Simulation summary

WTiGe2 (No. 25) by PET-OMat-S (machine-learned potential) => bulk modulus B_0 155 GPa
cubic TiBaO3 (No. 221) by HSE06 hybrid DFT => theoretical min. direct gap 3.148 eV [lab value: band gap 3.41 eV (thermal gap from high-temperature equilibrium conductivity (above 600 C), conductivity minimum vs PO2)]
BaCaO4 (No. 14) by DFT (PBEsol) => volume 15 Å³ per atom
CaMg2PBi (P3m1) by PET-OMat-S+D3(BJ) (machine-learned potential) => bulk modulus B_0 49 GPa
Pt6SbP (I4mm) by DFT (PBE) => DOS near E_F (about ±0.2 eV) 0.408 states/eV per atom
SiNbCN (R3m) by DFT (PBEsol) => E_f -0.4 eV per atom
R-Nb2O5 by PBE+D3(BJ) => minimum pair distance r_min around Nb sites 1.785 Å
Sc3Al2N5 (No. 166) by PET-OMAD-S (machine-learned potential) => volume 10 Å³ per atom